Relaxed structures from a DFT study of interstitial F near the interface of amorphous HfO2 on amorphous InGaZn4O7

They can include metastable forms and reference structures, such as a clean host or a free molecule. Learned potentials proposed many of the starting structures, and made any amorphous part.

A periodic cell (FGa22Hf80In22O314Zn88, net moment 1 μB), relaxed in HSE06:
527
Lattice="11 11 0 -11 11 0 0 0 26.5684" pbc="T T T"
O -6.637 8.601 0.144
O 4.349 8.631 0.151
O -0.068 7.127 0.571
O 2.911 17.479 0.649
O -0.063 18.128 0.56
O 2.9 6.503 0.674
In 1.548 2.519 0.797
In 1.468 13.504 0.842
O -4.247 8.96 0.917
O 6.748 8.973 0.923
O -1.307 9.499 0.911
O -1.297 20.521 0.891
Zn 0.171 21.801 1.037
Zn -3.665 7.096 1.122
Zn 0.136 10.79 1.055
Zn -3.677 18.11 1.117
O -4.851 5.545 1.329
O -4.849 16.551 1.321
O 1.329 4.464 1.415
Zn -5.097 12.785 1.414
Zn 5.901 12.781 1.397
Zn -8.17 8.37 1.45
Zn 2.827 8.377 1.465
O 1.83 9.97 1.531
O -5.833 10.968 1.546
O 5.136 10.979 1.531
O 1.265 15.463 1.458
O -9.172 9.957 1.585
In -3.035 10.505 1.576
In 7.966 10.509 1.576
O -0.098 1.608 1.985
Zn 4.409 6.046 1.964
O -0.13 12.581 2.021
Zn 4.403 17.047 1.964
Zn -0.846 7.936 2.197
Zn -7.68 11.051 2.176
Zn 3.3 11.07 2.173
Zn -0.828 18.945 2.185
O -3.179 12.422 2.307
O 7.838 12.429 2.294
O -8.343 12.875 2.436
Zn -5.469 9.133 2.522
Zn 5.515 9.161 2.512
O 2.628 12.881 2.467
O -5.56 14.213 2.605
O 5.425 14.203 2.592
Ga -1.671 2.361 2.735
O -2.097 4.12 2.683
Zn -4.077 4.362 2.703
O -2.083 15.117 2.663
Zn -4.061 15.376 2.678
O -2.575 7.23 2.797
Ga -1.691 13.354 2.759
O -2.563 18.241 2.779
O -6.787 7.809 2.883
O 4.218 7.814 2.882
Zn 1.486 5.161 3.166
Zn 1.483 16.166 3.197
O 3.464 5.413 3.597
O -3.946 9.934 3.573
O 7.043 9.955 3.58
O 3.462 16.416 3.609
Zn 1.004 1.839 3.687
O 0.128 6.479 3.669
Zn 0.993 12.856 3.717
In -7.244 14.213 3.714
In 3.754 14.212 3.724
O 0.129 17.503 3.657
O -0.733 9.15 3.933
O -0.741 20.167 3.928
O -7.008 10.576 4.029
O 3.99 10.591 4.024
In -1.947 5.692 4.128
In -1.928 16.693 4.104
O 1.742 3.521 4.406
Zn -2.777 8.664 4.442
Zn 8.211 8.65 4.394
Zn -5.202 11.223 4.376
Zn 5.787 11.244 4.394
O 1.745 14.531 4.431
O -1.02 1.877 4.478
O -1.023 12.876 4.494
O -3.897 4.875 4.627
Ga 3.615 7.041 4.598
O 2.189 8.355 4.588
O -3.871 15.872 4.599
Ga 3.622 18.039 4.611
O 2.191 19.34 4.606
Zn -0.84 10.937 4.715
Zn 10.136 10.944 4.72
Ga 0.411 7.929 4.777
Ga 0.403 18.947 4.774
O -5.975 13.062 5.02
O -9.713 11.304 5.092
O 1.286 11.307 5.095
O 5.024 13.089 5.051
Ga -8.262 10.021 5.175
Ga 2.739 10.03 5.171
Zn -4.617 14.352 5.438
Zn 6.38 14.37 5.511
O -2.709 7.181 5.687
O -5.94 7.389 5.702
O 5.059 7.384 5.688
O -2.697 18.187 5.652
O -0.927 15.955 5.845
Zn 1.055 4.675 5.875
O -0.946 4.953 5.867
Zn 1.071 15.677 5.907
Zn -4.449 17.146 6.04
Zn -1.422 3.049 6.079
Zn -4.464 6.149 6.083
O -2.083 10.419 6.101
O 8.922 10.44 6.135
Zn -1.408 14.06 6.083
O 2.392 6.093 6.21
O 2.402 17.079 6.274
O -4.958 10.832 6.371
O 6.024 10.86 6.387
Ga 1.199 1.337 6.647
O 0.1 7.922 6.584
O 0.091 18.928 6.579
Zn 5.381 8.985 6.73
Zn -6.31 12.269 6.739
Ga 1.211 12.338 6.654
O -3.206 13.423 6.705
O 7.786 13.425 6.747
Zn -5.627 8.98 6.762
Zn 4.693 12.319 6.784
O -5.595 15.522 6.831
O 0.474 2.981 6.903
O -7.699 9.498 6.89
O 3.302 9.495 6.882
Ga -3.297 11.512 6.945
O 0.486 13.981 6.921
O 5.395 15.532 6.912
Ga 7.695 11.515 6.961
In -1.52 6.556 7.337
In -1.51 17.56 7.302
Zn 3.746 5.3 7.376
Zn -0.818 9.564 7.353
O -8.131 12.118 7.406
O 2.876 12.124 7.413
Zn -0.805 20.564 7.37
Zn 2.018 7.676 7.518
Zn 3.731 16.305 7.502
Zn 1.997 18.648 7.562
O 0.14 0.289 7.73
O 0.175 11.257 7.724
O -3.331 5.526 8.038
O -3.323 16.52 7.95
O 6.374 8.348 8.333
O -4.645 8.335 8.371
O -5.693 13.021 8.421
In -4.363 14.654 8.353
In 6.608 14.675 8.448
Ga -8.34 10.445 8.471
Ga 2.687 10.452 8.478
O 5.266 13.04 8.517
Zn 0.667 3.88 8.691
O -1.598 8.385 8.74
O -3.188 11.271 8.739
Zn 0.671 14.887 8.714
O -0.299 16.569 8.72
O 2.646 4.126 8.764
O -0.286 5.57 8.752
O 3.539 6.899 8.767
O 7.702 11.268 8.77
O -1.603 19.395 8.754
O 1.459 20.078 8.85
O 1.515 9.059 8.871
O 2.637 15.145 8.911
O 3.502 17.887 8.853
Zn -7.648 13.346 9.129
Zn 3.347 13.353 9.227
Zn 4.661 8.36 9.427
Ga 0.253 0.925 9.461
Zn -6.354 8.338 9.482
Ga 0.294 11.908 9.451
In -4.226 6.475 9.649
O -6.816 10.225 9.599
O 4.227 10.25 9.591
Zn 5.765 11.549 9.634
In -4.222 17.463 9.552
Zn -5.354 11.651 9.733
O -0.265 2.609 9.832
In -3.299 9.375 9.773
In 7.711 9.353 9.808
O -8.948 11.771 9.838
O 2.092 11.763 9.847
O -0.264 13.578 9.802
O -5.602 15.896 9.947
O 5.382 15.911 10.057
In 3.353 5.484 10.294
In -0.062 8.916 10.258
O -3.588 14.131 10.344
In -0.079 19.945 10.292
O -0.811 10.853 10.401
O 10.117 10.89 10.413
Zn -2.716 12.357 10.387
O 7.391 14.122 10.43
Ga -0.719 16.919 10.448
Ga -0.694 5.901 10.484
Zn 8.278 12.349 10.48
In 3.328 16.514 10.462
O 6.088 7.972 10.819
O -2.539 6.112 10.909
O -4.934 8.006 10.882
O -6.782 12.965 10.889
O -2.564 17.122 10.852
O -4.095 10.986 11.047
O 0.498 7.14 11.112
O 6.923 10.991 11.12
O 4.1 13.09 11.061
O 0.507 18.131 11.061
Zn -5.389 14.338 11.258
Zn 5.587 14.358 11.382
O -2.081 8.885 11.477
In -7.687 10.926 11.497
In 3.361 10.963 11.545
O -2.069 19.87 11.499
Zn -2.584 15.279 11.622
Zn -2.561 4.264 11.666
O -0.58 15.551 11.696
Zn -0.194 2.645 11.788
O -0.546 4.569 11.767
Zn -0.214 13.628 11.758
O 2.44 4.445 11.852
O -9.433 9.806 11.935
O 3.714 6.901 11.976
O 1.64 9.797 11.978
O 3.7 17.97 12.014
O 2.323 15.611 12.086
Zn 2.041 7.931 12.193
Zn -1.524 10.623 12.228
Zn 2.023 18.945 12.163
Zn 9.414 10.606 12.284
O -1.898 12.601 12.253
O 9.123 12.605 12.338
Zn -8.171 13.615 12.322
Zn 2.751 13.665 12.389
Ga 5.183 7.94 12.511
Zn -2.731 18.37 12.529
Zn -2.679 7.408 12.554
Ga -5.841 7.95 12.599
O 4.749 9.715 12.551
O -6.295 9.764 12.634
Zn -4.565 10.718 12.888
O 1.071 1.89 13
Zn 6.378 10.792 12.98
O 1.038 12.824 12.957
O -5.882 14.913 13.047
Zn 0.543 16.442 13.066
Zn 0.303 5.557 13.233
O 5.154 15.024 13.188
Zn 3.529 5.205 13.251
O -7.332 12.048 13.326
O -4.43 7.034 13.415
O 6.501 7.008 13.411
O 3.78 11.91 13.47
O -2.881 15.091 13.533
O -2.805 4.113 13.587
Zn -9.939 10.821 13.701
Zn 1.087 10.837 13.708
O -4.406 12.54 13.717
Zn 3.466 16.059 13.67
O 1.413 7.078 13.819
O 6.58 12.633 13.826
Ga -2.709 13.269 13.819
O -1.461 17.654 13.839
O 1.375 18.107 13.774
O -1.408 6.663 13.911
O -0.803 9.989 13.89
Ga 8.31 13.284 13.907
O -0.796 20.971 13.933
Zn -4.492 5.104 13.972
Zn -4.621 16.01 14.042
O -3.845 9.579 14.294
O 7.221 9.612 14.302
Zn -0.22 8.169 14.364
O 2.946 14.168 14.389
Zn -0.287 19.097 14.359
Hf -6.135 13.173 14.545
Zn -6.899 10.226 14.602
Zn 4.072 10.263 14.646
O -0.096 15.24 14.599
O 2.971 3.206 14.712
O -0.111 4.253 14.728
O -6.47 8.142 14.689
Hf 4.819 13.251 14.685
O 4.546 8.301 14.792
O -8.765 9.696 14.851
O 2.201 9.694 14.944
Hf 1.049 2.604 15.004
O 3.599 5.791 15.037
Hf 1.117 13.672 14.975
O -1.606 1.613 15.242
O -1.709 12.545 15.174
Hf -1.754 16.253 15.301
Hf -1.741 5.28 15.436
Hf -2.273 10.365 15.376
Hf 2.568 18.704 15.403
Hf 2.629 7.644 15.48
Hf -4.498 7.86 15.533
Hf 6.525 7.879 15.51
Hf 8.785 10.299 15.463
O 3.062 16.739 15.46
O -3.749 5.917 15.63
O -10.018 11.757 15.569
O 0.966 11.834 15.573
O -3.751 16.915 15.583
O -5.671 14.723 15.807
O -6.241 11.657 15.921
O 4.771 11.745 16.044
O -2.531 8.366 16.104
O 5.058 14.789 16.059
O -2.49 19.349 16.127
O 0.617 8.089 16.159
O -2.827 14.785 16.223
O 0.646 18.968 16.153
O -2.841 3.799 16.271
Hf 3.387 4.331 16.535
O -3.504 11.495 16.535
O 2.226 5.972 16.647
O 7.574 11.504 16.562
O -0.816 10.075 16.668
O 1.796 14.298 16.797
O -0.739 20.996 16.776
O 1.729 3.169 16.863
Hf -9.676 10.242 16.912
Hf 1.285 10.243 16.853
O -5.64 6.587 17.03
O 5.426 6.651 17.02
O -5.144 9.12 17.016
O 5.963 9.19 17.019
O -1.22 17.019 17.049
O -8.07 8.774 17.147
O -1.204 6.074 17.194
O 2.932 8.726 17.244
Hf -2.316 13.107 17.216
Hf 3.325 15.634 17.157
Hf 8.722 13.114 17.257
Hf -4.441 15.76 17.335
Hf -4.462 4.725 17.388
Hf -0.934 8.09 17.461
Hf -0.843 18.968 17.543
Hf -5.191 11.095 17.651
Hf 5.856 11.152 17.674
O -0.788 14.512 18.035
O -0.817 3.548 18.125
O -9.155 11.695 18.134
O 1.885 11.691 18.075
Hf -6.542 7.947 18.19
Hf 4.601 8.053 18.171
O -6.368 15.244 18.198
O -0.918 12.063 18.321
O 7.174 13.844 18.323
O -3.825 13.893 18.305
O 2.931 17.251 18.341
O -0.907 1.064 18.364
Hf 0.855 13.29 18.509
O 4.83 15.277 18.521
Hf 0.837 2.337 18.589
O 0.313 9.374 18.639
O -3.345 16.787 18.696
O 0.513 20.225 18.691
O -3.374 5.803 18.756
O -2.277 8.667 18.938
O -6.33 9.928 18.966
O 4.734 9.965 18.958
O -3.58 11.295 19.004
O 7.436 11.294 19.049
O -2.199 19.673 18.975
F 3.237 6.598 19.056
Hf -1.517 5.135 19.242
O -5.957 12.536 19.16
O 2.255 14.82 19.196
Hf -1.473 16.099 19.151
O 0.121 17.637 19.177
O 5.058 12.529 19.253
O 2.134 3.88 19.377
O 0.346 6.848 19.423
Hf -1.708 10.627 19.569
Hf 9.279 10.642 19.615
O -5.415 7.454 19.855
O 5.656 7.519 19.887
Hf -6.895 14.337 19.977
Hf 4.112 14.248 20.11
Hf 1.754 16.69 20.068
Hf -3.394 7.728 20.326
Hf -3.856 13.025 20.29
Hf 7.111 13.003 20.326
O -2.451 3.65 20.395
Hf 1.691 5.626 20.372
Hf 7.661 7.745 20.362
Hf 0.989 8.761 20.413
O -2.4 14.618 20.369
Hf -6.679 11.067 20.543
O 0.575 12.98 20.512
Hf 1.111 19.935 20.526
O 0.473 2.054 20.581
O 2.357 10.288 20.594
Hf 4.313 10.986 20.582
O -8.63 10.46 20.663
O 2.669 18.584 20.662
O -2.093 12.124 20.845
O -0.12 15.649 20.758
O -0.208 4.712 20.855
O 8.875 12.145 20.9
O -2.095 17.372 20.944
O -2.104 6.428 20.973
O -5.169 14.483 21.026
O -0.207 10.314 21.052
O -7.719 12.805 21.069
O 5.821 14.428 21.139
O -0.208 21.411 21.064
O 2.486 7.571 21.199
O 3.266 12.668 21.179
O 3.477 15.979 21.199
O 3.499 4.944 21.338
O -2.734 9.533 21.293
O 8.291 9.545 21.323
O -4.905 11.578 21.443
O 6.096 11.542 21.472
Hf -1.142 2.774 21.637
Hf -1.044 13.729 21.561
Hf -6.365 7.42 21.689
Hf 4.654 7.36 21.716
Hf 1.521 11.709 21.84
O 4.691 9.442 21.887
O -6.326 9.48 21.861
Hf -9.453 11.909 21.886
O -0.108 18.96 22.048
O -0.104 7.925 22.083
O -4.35 8.003 22.194
O 6.678 7.995 22.221
O 1.336 16.921 22.318
O 1.299 5.75 22.481
Hf -0.844 16.869 22.451
O -5.317 5.904 22.648
Hf -0.907 5.944 22.582
O 5.74 5.889 22.654
Hf 6.559 10.044 22.743
Hf -4.457 10.064 22.7
O -3.217 13.531 22.658
O 7.802 13.574 22.713
O 1.591 3.018 22.9
Hf -1.128 9.836 22.885
Hf 9.885 9.9 22.9
O -0.213 12.148 22.948
Hf -4.524 15.058 22.941
O -9.534 9.678 22.959
O 1.442 9.73 23.013
O 1.67 14.226 22.959
Hf 6.453 15.09 22.994
O -0.201 1.099 23.064
Hf 2.872 15.663 23.14
Hf 2.822 4.454 23.237
O -0.763 14.918 23.201
O -0.797 3.936 23.291
Hf 1.617 7.668 23.351
O 3.511 18.296 23.365
O -2.806 5.492 23.476
O 3.661 7.366 23.467
O -2.753 16.497 23.464
Hf 1.465 18.671 23.468
O -2.755 10.859 23.571
O 8.248 10.913 23.587
O -6.414 14.423 23.612
O 4.55 14.492 23.644
O -8.405 11.83 23.676
O -2.16 8.206 23.77
O 2.335 11.954 23.767
O -2.19 19.308 23.827
Hf -3.951 7.103 24.123
Hf 7.085 7.086 24.126
O -5.3 11.589 24.25
O 5.679 11.615 24.253
O -0.027 6.743 24.503
O -4.972 8.913 24.51
O 6.06 8.926 24.54
Hf 0.469 13.471 24.494
O -0.086 17.731 24.499
Hf 0.357 2.496 24.559
Hf -3.274 12.499 24.644
Hf 7.666 12.511 24.673
O -0.324 9.733 24.812
O 2.39 16.702 24.848
O -0.24 20.7 24.795
O 2.475 5.648 24.862
Hf -9.172 10.437 24.925
Hf -6.92 12.818 24.86
Hf 3.993 12.874 24.856
O -3.885 14.561 24.95
Zn -1.925 15.154 24.891
Zn -1.972 4.168 24.979
Hf 1.768 10.411 24.989
O 7.099 14.587 24.995
O -1.508 13.101 25.122
O -1.564 2.111 25.221
O 2.102 8.403 25.225
O -5.452 6.13 25.264
O 5.584 6.134 25.286
O 2.139 19.453 25.252
O 2.334 2.928 25.428
Hf -7.149 7.166 25.472
Hf 3.887 7.163 25.502
O 2.333 13.924 25.567
Hf -1.155 8.092 25.652
O -0.077 15.119 25.729
Hf -1.18 19.115 25.665
O -0.096 4.151 25.778
O -7.375 11.024 25.834
O 3.604 11.022 25.762
O -2.835 7.013 25.918
O -2.824 17.998 25.931
O 0.835 0.905 26.015
Hf -5.47 10.166 26.1
Hf 5.505 10.192 26.083
O 0.791 11.89 26.054
O -3.76 11.404 26.328
O 7.211 11.418 26.349
Zn -5.127 15.402 26.263
Zn 5.828 15.403 26.288
Hf 1.067 5.677 26.379
O -5.965 13.622 26.409
O 5.025 13.605 26.386
Hf 1.037 16.633 26.403
